Simulation summary

formula & theory & remark & result \\
\hline
the reaction cyclo[C(CH(CH3)2)CHCHC(CH3)(O)CHCH]* → cyclo[C(CH(CH3)2)CHCC(CH3)(O)CHCH]* + H* on Ru(10-15) & harmonic transition-state theory on optB88-vdW//rev-vdW-DF2 & the same calculation in rev-vdW-DF2 missed its lab check on barriers & log10 of the forward rate constant in s⁻¹ at 200 °C 5.9; log10 of the forward rate constant in s⁻¹ at 300 °C 7.0; log10 of the forward rate constant in s⁻¹ at 400 °C 7.8; log10 k$_{b}$ (s⁻¹ per site, unit coverages) at 300 °C 6.1 \\
the reaction CH2CH* → CH2* + CH* on Si-terminated CoSi2(111) & harmonic transition-state theory on r2SCAN+rVV10//rev-vdW-DF2 & the same calculation in rev-vdW-DF2 missed its lab check on barriers & log10 of the forward rate constant in s⁻¹ at 200 °C -4.7; log10 of the forward rate constant in s⁻¹ at 300 °C -1.6; log10 of the forward rate constant in s⁻¹ at 400 °C 0.6; log10 k$_{b}$ (s⁻¹ per site, unit coverages) at 300 °C 5.8 \\
CHCHCHCH(ads) → CHCHCHC(ads) + H(ads) on Si-terminated C54-phase TiSi$_{2}$(111) & harmonic transition-state theory on rev-vdW-DF2 & this method missed its lab check on barriers & log10 of the forward rate constant in s⁻¹ at 200 °C 4.1; log10 of the forward rate constant in s⁻¹ at 300 °C 5.7; log10 of the forward rate constant in s⁻¹ at 400 °C 6.8 \\
elementary step SiCl$_{2}$F* + * → SiCl$_{2}$* + F* on tetragonal WSi$_{2}$(112) with Si termination & harmonic transition-state theory on RPBE//rev-vdW-DF2 & - & log10 of the forward rate constant in s⁻¹ at 200 °C 1.7; log10 of the forward rate constant in s⁻¹ at 300 °C 3.6; log10 of the forward rate constant in s⁻¹ at 400 °C 4.9; log10 k$_{b}$ (s⁻¹ per site, unit coverages) at 300 °C 3.0 \\